How well do first-principles methods describe Pd4Se (P-421c)?

Band gap: calculated: rMS-RPBEl 0.00 eV; HSE06 0.00 eV; rSCAN 0.00 eV; r²SCAN+rVV10 0.00 eV; PBEsol 0.00 eV; PBE 0.00 eV; WC 0.00 eV; SCAN 0.00 eV; SCAN+rVV10 0.00 eV; LDA 0.00 eV; MS0 0.00 eV; LAK 0.00 eV; LDA (VWN) 0.00 eV; r2SCAN 0.00 eV | lab: 0 eV (a metal, no gap)
Density: calculated: r²SCAN+rVV10 10.76 g/cm³; r2SCAN 10.59 g/cm³; PBEsol 10.89 g/cm³; PBE 10.37 g/cm³; HSE06 10.69 g/cm³ | lab: 10.74 g/cm³ (pycnometry)
Superconducting temperature: calculated: r2SCAN 0 K | lab: 0.42 K